Computed values

Calculations on strontium ruthenium tin oxide (Sr3Ru2SnO9) (P4/mmm, tetragonal) (biaxially strained by -2% in the (110) plane) with GGA-PBE yield a (110) out-of-plane strain of 1.552 %.
With GGA-PBEsol, we obtain for the Mn-Co compound MnCo (P4/mmm, tetragonal) (biaxially strained by -2% in the (110) plane) a (110) out-of-plane strain of 1.998 %.
Calculations on GaAlP2 (P-4m2) (+1.2% biaxial strain in the (110) plane) with GGA-PBEsol yield a (110) out-of-plane strain of -1.175 %.
Calculations on TeSe2 (P43212, tetragonal) (biaxially strained by +2% in the (110) plane) with GGA-PBE yield a (110) out-of-plane strain of -0.570 %.
Calculations on the Fe-Pt-Ni compound Fe6PtNi (P4/mmm, tetragonal) (biaxially strained by -1.5% in the (110) plane) with GGA-PBEsol yield a (110) out-of-plane strain of 2.090 %.
With GGA-PBEsol, we obtain for strontium vanadium antimonide (SrVSb2) (I4/mmm, tetragonal) (biaxially strained by +1% in the (110) plane) a (110) out-of-plane strain of -0.687 %.
Calculations on Li2Fe2PAs (P4mm, tetragonal) (biaxially strained by +3% in the (110) plane) with GGA-PBEsol yield a (110) out-of-plane strain of -0.895 %.
Calculations on tantalum vanadium telluride (TaVTe8) (P422, tetragonal) (biaxially strained by +1.2% in the (110) plane) with GGA-PBE yield a (110) out-of-plane strain of -0.522 %.
Calculations on rutile SnO2 (biaxially strained by +1% in the (110) plane) with r²SCAN yield a (110) out-of-plane strain of -0.379 %.
With GGA-PBE, we obtain for cesium lead tin bromide (Cs2PbSnBr6) (P4/mmm, tetragonal) (biaxially strained by -1.2% in the (110) plane) a (110) out-of-plane strain of 1.118 %.
Calculations on potassium tantalum niobium oxide (K3Ta2NbO9) (P4/mmm, tetragonal) (biaxially strained by -1% in the (110) plane) with GGA-PBEsol yield a (110) out-of-plane strain of 0.671 %.
Calculations on MnFe3 (P4/mmm) (-1% biaxial strain in the (110) plane) with GGA-PBE yield a (110) out-of-plane strain of 1.307 %.
With r²SCAN, we obtain for Sr3HfTiO7 (I4mm) (-2% biaxial strain in the (110) plane) a (110) out-of-plane strain of 1.402 %.
Calculations on strontium zirconium hafnium oxide (Sr3ZrHf2O9) (P4/mmm, tetragonal) (biaxially strained by -1.5% in the (110) plane) with r²SCAN yield a (110) out-of-plane strain of 1.059 %.
With GGA-PBE, we obtain for LaPdGa6 (P4/mmm) (-3.6% biaxial strain in the (110) plane) a (110) out-of-plane strain of 4.658 %.
Calculations on Cd3Hg2Se5 (I-4m2) (-1.2% biaxial strain in the (110) plane) with GGA-PBEsol yield a (110) out-of-plane strain of 1.750 %.
With GGA-PBEsol, we obtain for lithium barium nitride (Li4BaN2) (I41/amd, tetragonal) (biaxially strained by -0.5% in the (110) plane) a (110) out-of-plane strain of 0.492 %.
Calculations on the Ir-Cu compound IrCu2 (I4/mmm, tetragonal) (biaxially strained by -0.5% in the (110) plane) with GGA-PBEsol (remark: doubtful) yield a (110) out-of-plane strain of 0.576 %.
With GGA-PBE, we obtain for In3SbP2 (I-4m2, tetragonal) (biaxially strained by -1.5% in the (110) plane) a (110) out-of-plane strain of 1.583 %.
Calculations on barium zirconium tin oxide (Ba2ZrSnO6) (P4/mmm, tetragonal) (biaxially strained by -2.4% in the (110) plane) with GGA-PBEsol yield a (110) out-of-plane strain of 1.507 %.
With r²SCAN, we obtain for tetragonal Ta5Si3 (biaxially strained by -0.5% in the (110) plane) a (110) out-of-plane strain of 0.349 %.
With GGA-PBEsol, we obtain for the Ru-Cu-Al compound RuCuAl4 (P4/mmm, tetragonal) (biaxially strained by -0.75% in the (110) plane) a (110) out-of-plane strain of 0.784 %.
Calculations on niobium nickel tin silicide (Nb8Ni2SnSi) (P422, tetragonal) (biaxially strained by +2.25% in the (110) plane) with GGA-PBEsol yield a (110) out-of-plane strain of -1.806 %.
Calculations on Ba2ZrTiO6 (P4/mmm) (-1% biaxial strain in the (110) plane) with GGA-PBE yield a (110) out-of-plane strain of 0.628 %.
Calculations on the Ni-Au-Mg compound NiAuMg2 (P4/mmm, tetragonal) (biaxially strained by +1% in the (110) plane) with GGA-PBE yield a (110) out-of-plane strain of -1.573 %.
Calculations on CuAu-ordered AlGaAs2 (P-4m2, tetragonal) (biaxially strained by +3% in the (110) plane) with GGA-PBE yield a (110) out-of-plane strain of -2.753 %.
With GGA-PBE, we obtain for β-Mo2N (biaxially strained by +2% in the (110) plane) a (110) out-of-plane strain of -1.598 %.
Calculations on calcium lanthanum aluminum oxide (CaLaAlO4) (I4mm, tetragonal) (biaxially strained by +1% in the (110) plane) with GGA-PBE yield a (110) out-of-plane strain of -0.664 %.
With GGA-PBEsol, we obtain for the Ca-La-Sn compound CaLaSn6 (P4/mmm, tetragonal) (biaxially strained by +1% in the (110) plane) a (110) out-of-plane strain of -0.601 %.
Calculations on CuAu-ordered GaAlN2 (P-4m2) (-0.5% biaxial strain in the (110) plane) with GGA-PBE yield a (110) out-of-plane strain of 0.512 %.
Calculations on Mg7V (I4/mmm) (+2.4% biaxial strain in the (110) plane) with GGA-PBE yield a (110) out-of-plane strain of -3.136 %.
Calculations on the Ag-Cu-In compound AgCuIn4 (I422, tetragonal) (biaxially strained by -1% in the (110) plane) with GGA-PBEsol yield a (110) out-of-plane strain of 1.393 %.